First-principles data

When a Pd-for-Ga substitution (Pd_Ga) in β-gallium oxide in C2/m, no. 12 (charge 0, spin 1/2, on the Ga site with 6 O at a mean 2.00 Å, about C1 symmetry, nucleus: O with 2 Ga at 1.83 to 1.84 Å and 1 Pd at 2.00 Å, 2.0 Å from the atom with the most spin) is calculated with HSE06 hybrid DFT, the ¹⁷O Fermi contact term is -13.3 MHz, the anisotropic part b of the ¹⁷O hyperfine interaction (A∥ = a_iso + 2b) is -1.75 MHz, the C_Q(¹⁷O) is 8.20 MHz, the asymmetry parameter of the electric-field-gradient (EFG) tensor is 0.39, the net spin within the atom's Voronoi cell is 0.005 electrons and the s-orbital spin population in the atom's PAW sphere is 0.001 electrons. When cubic SiC (3C, F-43m) doped with 7.6×10²⁰ cm⁻³ Be (1.56% of the Si sites) (periodic array of neutral dopants, at the undoped r2SCAN lattice, site symmetry 3m, no spin-orbit coupling) is calculated with TASK on r²SCAN geometries (remark: not checked against measurements; another form is close in energy, and other methods may prefer it; its carriers are neither clearly free nor bound; the valence band edge is ill-defined), the calculated mean energy of the second-lowest minority-spin impurity band in the gap above the valence band edge is 0.72 eV, the calculated bottom of the second-lowest minority-spin impurity band in the forbidden gap, referenced to the valence band top is 0.55 eV, the calculated top of the second-lowest minority-spin impurity band in the gap above the valence band edge is 0.90 eV, the filling of the second-lowest spin-minority impurity band within the gap is 0.0 %, the Be weight of the second-lowest minority-spin in-gap impurity band is 6 % and the contribution of the neighbors of Be to the second-lowest minority-spin impurity band in the gap is 47 %. When vacancy-assisted Sn migration in zirconium diboride (ZrB2) in P6/mmm, no. 191 (on Zr's site, paired with a vacancy of Zr) is calculated with r2SCAN meta-GGA (remark: not checked against measurements; may not be converged with the cell's size), the solute–vacancy binding enthalpy at 0 K (positive when the pair is bound) is 0.52 eV. When the aqueous cleavage of the Si-O bond of Si(OH)-O at a corner of the cube Si8O12, whose other corners bear H (a cluster model of SiO2) by H3PO4 (3 further explicit waters, etchant at 1 mol/L, associative path) is calculated with ωB97M-V/SMD//B3LYP-D4 (remark: this method missed its lab check), the Gibbs free energy change from the separated reactants to the product complex at 25 °C is 26.1 kJ mol⁻¹. When a Ga atom (with a share of the trapped electrons; neighbours O at 1.88, 1.94 and 1.95 Å; nearest metal In at 2.73 Å; 1.62 Å from the defect) at an O vacancy holding one H (charge -1; as H on metal; the missing O was bonded to 2 In and 1 Ga; nearest metals Ga at 1.6 Å, In at 1.9 Å, In at 2.4 Å, In at 3.1 Å and Ga at 3.1 Å) in amorphous In-Ga-O with In:Ga = 2:1 is calculated with r2SCAN meta-GGA (remark: a learned potential made the glass; metals trap two of the electrons, and in HSE06 such forms are almost never as stable as charge +1), the change in atomic-sphere s occupancy Δn_s (same atom, with the defect minus without) is 0.13. When S on O's site next to a vacancy of Hf in monoclinic HfO2 in P21/c (charge -1, spin 1/2, on the O site with 3 Hf at a mean 2.08 Å, about C1 symmetry, nucleus: O with 1 S at 1.61 Å and 2 Hf at 2.12 to 2.32 Å, 1.61 Å from the atom with the most spin) is calculated with HSE06 hybrid DFT (remark: this charge is never the stable one), the p contribution to the site's PAW-sphere spin magnetisation is 0.072 electrons. We ran r²SCAN+rVV10//rev-vdW-DF2 on the conversion of adsorbed Mo(acac)3 into adsorbed Mo(CH3C(O)CC(CH3)O)(acac)2 plus adsorbed H on Mo(110) covered beforehand with 1.1 acac per nm² (1.75 nm² cell, acac: acetylacetonate) (remark: the same calculation in rev-vdW-DF2 missed its lab check on clean surfaces' barriers; the layer rearranges into a higher form than its reference, and a lower one may exist; the search may have missed a lower arrangement of the layer) and found that its forward barrier E_a,fwd, referenced to the adsorbed reactant is 0.36 eV, its apparent activation barrier, referenced to the gas-phase reactant is -6.00 eV and its E_TS(covered) − E_TS(clean), both relative to the gas phase is 0.40 eV. We ran HSE06 hybrid DFT on In_As near the HfO2/In-terminated InAs(001) interface (1.1 Å into the InAs from interface 2, the lower cation-terminated (001) face of InAs against HfO2, at a site bonded to 4 In) (remark: one site in one model; shallow levels aren't counted; includes a wider rearrangement of the stack) and found that its q (E_VBM ≤ E_F ≤ E_CBM, InAs) is 4 e. We ran GGA-PBEsol on antipolar orthorhombic (Pbca) Hf0.5Zr0.5O2 doped with 6.25 cat.% Ba, charge-compensated by oxygen vacancies on 3.12% of the O sites (clamped to the polar phase's (111) plane at -2% biaxial strain, in its own lowest orientation, one quasi-random Hf15Zr15Ba2O62 cell) (remark: not checked against measurements) and found that its smallest pseudocubic lattice constant is 4.978 angstrom, its intermediate axis length of the pseudocubic unit cell is 5.097 angstrom and its longest pseudocubic lattice parameter is 5.250 angstrom. When a Mn-for-Hf substitution (Mn_Hf) in ordered Hf0.5Zr0.5O2 in Pc, no. 7 (polar orthorhombic phase, Hf and Zr in alternate (001) planes, charge +1, spin 2, about C1 symmetry, nucleus: Hf with 7 O at 2.02 to 2.35 Å, 3.32 Å from the atom with the most spin) is calculated with r²SCAN on HSE06 geometries (remark: a state with opposed spins is lower; the ground state is unsure), the net spin within the atom's Voronoi cell is 0.003 electrons. We ran rev-vdW-DF2 on the band of the O-H stretch of OH bonded to Si and Y (one mode per cell) at the reacting site before the step Y-O-H* + HfCl4 → Y-O-HfCl3* + HCl (earlier: YCp3 binds at O-H and loses Cp as CpH, then H2O replaces the grafted group's Cp with OH, releasing CpH (twice)) on OH-terminated α-cristobalite SiO2(101) with 4.9 single Si-OH groups per nm² (1.6 nm² cell) (remark: one OH had gained or lost an atom beforehand, which the equation doesn't show) and found that its average length of the stretching bonds is 0.971 angstrom. We ran r2SCAN meta-GGA on substitutional Sn on the Si site near the Si(001) surface covered with Si4O5N2 (1.2 Å into the amorphous Si4O5N2 from interface 2, at a site bonded to 1 N + 3 O, Fermi level at the VBM of Si, against grey Sn and Si) (remark: one site in one model; includes a wider rearrangement of the stack; not checked against measurements) and found that its ΔE_f, charge state 0 is 3.33 eV and its ΔE_f, charge state -2 is 6.47 eV.